First-principles data

optB88-vdW//rev-vdW-DF2 gives the reaction NiCp(NO)* → Ni(NO)* + (Cp)* on Si-terminated NiSi2(111) precovered with 15.6 Ni per nm² (lateral cell area: 1.15 nm²) (remark: the same calculation in rev-vdW-DF2 missed its lab check on clean surfaces' barriers; the surface itself rearranges; the clean surface was searched harder than the layer; it binds differently on the clean surface) a change in transition-state energy from the clean surface, with both energies relative to the gas of -0.45 eV. RPBE//rev-vdW-DF2 predicts that Ir(hfac)(CO)<sub>2</sub>* → Ir(hfac)(CO)* + CO* on Ir(211) with 2.2 B atoms nm⁻² preadsorbed (1.82 nm² cell, hfac: hexafluoroacetylacetonate) (remark: it binds differently on the clean surface) has a change in transition-state energy from the clean surface, with both energies relative to the gas of 0.43 eV. optB88-vdW//rev-vdW-DF2 predicts that the reaction CH3CH2OH* → CH3CHOH* + H* on Ru(0001) precovered with 1.3 cod per nm² (1.59 nm² cell, cod: 1,5-cyclooctadiene) (remark: the same calculation in rev-vdW-DF2 missed its lab check on clean surfaces' barriers; it binds differently on the clean surface; the clean surface's cell may differ in width) has a change in transition-state energy from the clean surface, with both energies relative to the gas of 0.32 eV. optB88-vdW//rev-vdW-DF2 predicts that the reaction Rh(cod)(Cp)* → Rh(cyclo[CCH2CH2CHCHCH2CH2CH])(Cp)* + H* on Rh(211) precovered with 7.9 NH per nm² (1.78 nm² cell, cod: 1,5-cyclooctadiene) (remark: the same calculation in rev-vdW-DF2 missed its lab check on clean surfaces' barriers; it binds differently on the clean surface) has a change in transition-state energy from the clean surface, with both energies relative to the gas of 2.86 eV. rev-vdW-DF2 predicts that the reaction Si2Cl6* → SiCl2SiCl3* + Cl* on Ni-terminated δ-Ni2Si(100) (axes b < a < c) precovered with 22.9 Ni per nm² (1.05 nm² cell) (remark: this method missed its lab check on clean surfaces' barriers; the saddle is mainly another motion than the bond's breaking; the clean surface's value is doubtful) has a change in transition-state energy from the clean surface, with both energies relative to the gas of -0.35 eV. optB88-vdW//rev-vdW-DF2 gives the reaction Ni(CH2CHCH2)(Cp)* → Ni(CH2CHCH)(Cp)* + H* on Ni/Si-terminated NiSi(111) precovered with 4.3 I per nm² (1.16 nm² cell) (remark: the same calculation in rev-vdW-DF2 missed its lab check on clean surfaces' barriers; the layer rearranges into a higher form than its reference, and a lower one may exist; the clean surface was searched harder than the layer; it binds differently on the clean surface) a change in transition-state energy from the clean surface, with both energies relative to the gas of 0.68 eV. rev-vdW-DF2 gives the reaction ScCp2Cl* → ScCp2* + Cl* on Al/Sc-terminated Al3Sc(111) precovered with 6.9 CH3 per nm² (lateral cell area: 2.03 nm²) (remark: this method missed its lab check on clean surfaces' barriers; it binds differently on the clean surface) a change in transition-state energy from the clean surface, with both energies relative to the gas of 1.44 eV. optB88-vdW//rev-vdW-DF2 predicts that the reaction Ti(N(CH3)2)3(Cp)* → Ti(N(CH3)2)2(Cp)* + N(CH3)2* on Si-terminated C54-TiSi2(111) precovered with 2.8 (Cp) per nm² (lateral cell area: 1.82 nm²) (remark: the same calculation in rev-vdW-DF2 missed its lab check on clean surfaces' barriers; it binds differently on the clean surface) has a change in transition-state energy from the clean surface, with both energies relative to the gas of 1.00 eV. RPBE//rev-vdW-DF2 predicts that SiH<sub>2</sub>I<sub>2</sub>* dissociating to SiH<sub>2</sub>I* + I* on Co/Si-terminated CoSi(100) at 3.2 Me-amd/nm² (1.56 nm² cell, Me-amd: N,N'-dimethylacetamidinate) (remark: the layer has a lower arrangement that the search missed; the saddle has no imaginary mode on a rigid slab; the saddle is mainly another motion than the bond's breaking; it binds differently on the clean surface; the clean surface's cell may differ in width) has a change in transition-state energy from the clean surface, with both energies relative to the gas of 2.93 eV. rev-vdW-DF2 predicts that the reaction Cu(dmap)2* → Cu(CH3N(CH3)CH2C(CH3)O)(dmap)* + H* on Al-terminated θ-CuAl2(001) precovered with 21.9 Cu per nm² (1.83 nm² cell, dmap: 1-dimethylamino-2-propoxide) (remark: this method missed its lab check on clean surfaces' barriers; the layer has a lower arrangement that the search missed; the barrier may be far too high, as the path may not begin at the reactant's lowest pose; the surface itself rearranges; the layer rearranges into a lower form than its reference; the layer is metastable; the clean surface was searched harder than the layer) has a change in transition-state energy from the clean surface, with both energies relative to the gas of 0.42 eV. RPBE//rev-vdW-DF2 predicts that the reaction TaF5* → TaF4* + F* on Si-terminated TaSi2(10-12) precovered with 3.9 N(CH3)2 per nm² (1.53 nm² cell) (remark: the layer rearranges into a higher form than its reference, and a lower one may exist; it binds differently on the clean surface) has a change in transition-state energy from the clean surface, with both energies relative to the gas of 2.38 eV. optB88-vdW//rev-vdW-DF2 predicts that the reaction HI* → H* + I* on Mo(110) precovered with 1.1 PhMe per nm² (1.75 nm² cell) (remark: the same calculation in rev-vdW-DF2 missed its lab check on clean surfaces' barriers; the clean surface was searched harder than the layer; the clean surface's cell may differ in width; the clean surface's value is doubtful) has a change in transition-state energy from the clean surface, with both energies relative to the gas of 0.07 eV. rev-vdW-DF2 gives the reaction Pt(CH3)3(Cp)* → Pt(CH3)2(Cp)* + CH3* on Si-terminated PtSi(011) (axes b < a < c) precovered with 5.7 Cl per nm² (lateral cell area: 1.58 nm²) (remark: this method missed its lab check on clean surfaces' barriers; the surface itself rearranges; it binds differently on the clean surface) a change in transition-state energy from the clean surface, with both energies relative to the gas of 1.05 eV. RPBE//rev-vdW-DF2 gives the reaction MoO2Br2* → MoOBr2* + O* on Si-terminated tetragonal MoSi2(112) precovered with 8.1 Cl per nm² (1.24 nm² cell) (remark: the layer has a lower arrangement that the search missed; the surface itself rearranges; the layer rearranges into a higher form than its reference, and a lower one may exist; may include a further rebuilding of the surface; it binds differently on the clean surface) a change in transition-state energy from the clean surface, with both energies relative to the gas of 3.23 eV. RPBE//rev-vdW-DF2 predicts that the reaction AlH(CH<sub>3</sub>)<sub>2</sub>* → AlH(CH<sub>3</sub>)* + CH<sub>3</sub>* on Al-terminated Al<sub>3</sub>Ti(110) precovered with 3.6 CH<sub>3</sub>CH(CH<sub>3</sub>)O per nm² (lateral cell area: 1.4 nm²) (remark: the layer rearranges into a higher form than its reference, and a lower one may exist; only an estimate, as no saddle converged; the clean surface's value is doubtful) has a change in transition-state energy from the clean surface, with both energies relative to the gas of 1.22 eV. r²SCAN+rVV10//rev-vdW-DF2 gives the reaction SiH<sub>3</sub>CH<sub>3</sub>* → SiH<sub>2</sub>CH<sub>3</sub>* + H* on Si-terminated tetragonal WSi<sub>2</sub>(112) precovered with 4.0 N(CH<sub>3</sub>)<sub>2</sub> per nm² (lateral cell area: 1.24 nm²) (remark: the same calculation in rev-vdW-DF2 missed its lab check on clean surfaces' barriers; it binds differently on the clean surface) a change in transition-state energy from the clean surface, with both energies relative to the gas of 0.51 eV. optB88-vdW//rev-vdW-DF2 predicts that the Al(CH<sub>3</sub>)<sub>3</sub>* → Al(CH<sub>3</sub>)<sub>2</sub>* + CH<sub>3</sub>* step on a mixed Al/Co-terminated CoAl(110) slab carrying 3.3 co-adsorbed CH<sub>2</sub>CHCH<sub>2</sub> per nm² (lateral cell area: 0.91 nm²) (remark: the same calculation in rev-vdW-DF2 missed its lab check on clean surfaces' barriers; only an estimate, as no saddle converged; DFT didn't follow the whole path; the clean surface's value is doubtful) has a change in transition-state energy from the clean surface, with both energies relative to the gas of 0.75 eV. RPBE//rev-vdW-DF2 gives the reaction AlH(CH3)2* → AlH(CH3)* + CH3* on Al/Ir-terminated IrAl(110) precovered with 2.9 PF3 per nm² (1.02 nm² cell) (remark: the layer rearranges into a higher form than its reference, and a lower one may exist; the clean surface was searched harder than the layer) a change in transition-state energy from the clean surface, with both energies relative to the gas of 0.63 eV. rev-vdW-DF2 predicts that the reaction Ru(Me-amd)2(CO)2* → Ru(CH3NC(CH3)NCH2)(Me-amd)(CO)2* + H* on Al-terminated RuAl(100) precovered with 4.3 C2H5 per nm² (1.61 nm² cell, Me-amd: N,N'-dimethylacetamidinate) (remark: this method missed its lab check on clean surfaces' barriers; it binds differently on the clean surface) has a change in transition-state energy from the clean surface, with both energies relative to the gas of 1.17 eV. RPBE//rev-vdW-DF2 predicts that the reaction AlH(CH3)2* → Al(CH3)2* + H* on Al-terminated γ-TiAl(110) precovered with 7.3 I per nm² (1.37 nm² cell) (remark: the layer has a lower arrangement that the search missed; the surface itself rearranges; counts from the reactant's rearranged layer; the search may have missed a lower arrangement of the layer; may include a further rebuilding of the surface; the barrier may be too low, as DFT didn't follow the whole path; it binds differently on the clean surface) has a change in transition-state energy from the clean surface, with both energies relative to the gas of 1.01 eV. r²SCAN+rVV10//rev-vdW-DF2 gives the decomposition of NbF<sub>5</sub>* to NbF<sub>4</sub>* + F* over silicon-terminated NbSi<sub>2</sub>(10-12) with preadsorbed chlorine (7.8 atoms/nm²) (lateral cell area: 1.53 nm²) (remark: the same calculation in rev-vdW-DF2 missed its lab check on clean surfaces' barriers; the layer has a lower arrangement that the search missed; the surface itself rearranges; counts from the reactant's rearranged layer; it binds differently on the clean surface) a change in transition-state energy from the clean surface, with both energies relative to the gas of 0.65 eV. r²SCAN+rVV10//rev-vdW-DF2 predicts that the elementary step MoOCl* → MoO* + Cl* on the Si-terminated (110) surface of Mo<sub>3</sub>Si at a preadsorbed Si coverage of 14.8 nm⁻² (lateral cell area: 1.35 nm²) (remark: the same calculation in rev-vdW-DF2 missed its lab check on clean surfaces' barriers; the layer has a lower arrangement that the search missed; the surface itself rearranges) has a change in transition-state energy from the clean surface, with both energies relative to the gas of -0.62 eV.